Computed values

We ran r2SCAN+rVV10 on the band of the twist of NH2 bonded to two Si (mixed with the Mo-N stretch of N bonded to Mo and Si; one mode per cell) at the reacting site after the step N-H* + MoF6 → N-MoF5* + HF on β-Si3N4(0001) with 6.0 NH2 and 6.0 NH per nm² (1.5 nm² cell) (remark: not checked against measurements; other bonds also changed, which the equation doesn't show; the product may have lower forms) and found that its IIR per cell (E ⊥ surface) is 45 km/mol. We ran DFT-PBEsol on the band of the bend of OH bonded to Si (mixed with the Si-O stretch of OH bonded to Si; the lower in wavenumber of 2 such; one mode per cell) at the reacting site after the step O-Hf(C5H5)(OH)2* + H2O → O-Hf(OH)3* + CpH (earlier: HfCp(NMe2)3 binds at O-H and loses NMe2 as HNMe2, then H2O replaces the grafted group's NMe2 with OH, releasing HNMe2 (twice)) on α-cristobalite SiO2(101) with 4.9 single silanols per nm² (1.6 nm² cell) (remark: not checked against measurements; the product may have lower forms; rough, from few k-points) and found that its infrared intensity per cell, sum of the two in-plane polarizations is 28 km/mol. When the band of the symmetric Cu-O stretch of O bonded to three Cu and Ru (2 modes per cell) at the reacting site after the step RuO4 → RuO3* + O* on clean Cu(111) surface (0.9 nm² cell) is calculated with r2SCAN+rVV10 (remark: not checked against measurements; the product may have lower forms), the IIR per cell (E ⊥ surface) is 1.8 km/mol. When the band of the bend of SiH bonded to three Si (8 modes per cell) at the reacting site after the step Si-H* + SiMe3(NMe2) → Si-SiMe3* + HNMe2 on Si(111), with one H on each top Si atom (1.2 nm² cell) is calculated with r2SCAN+rVV10 (remark: not checked against measurements; the product may have lower forms), the IIR per cell (E ⊥ surface) is 1.8 km/mol. We ran DFT-PBEsol on the band of the bend of OH bonded to Hf and In (the higher in wavenumber of 2 such; one mode per cell) at the reacting site after the step O-HfCl3* + H2O → O-HfCl2(OH)* + HCl (earlier: HfCl4 binds at O-H and loses Cl as HCl) on a-InGaZnO₄ with 6.9 surface OH sites per nm² (1.2 nm² cell) (remark: not checked against measurements; one small patch, and a learned potential made the glass; other bonds also changed, which the equation doesn't show; the product may have lower forms) and found that its IIR per cell (E ⊥ surface) is 19 km/mol. We ran r2SCAN+rVV10 on the band of the umbrella of CH3 bonded to N (one mode per cell) at the reacting site after the step NMe2* → NMe* + CH3* (earlier: NMe2 is adsorbed alone) on bare Ru(0001) (1.0 nm² cell) (remark: not checked against measurements; the product may have lower forms) and found that its IIR per cell (E ⊥ surface) is 3.1 km/mol.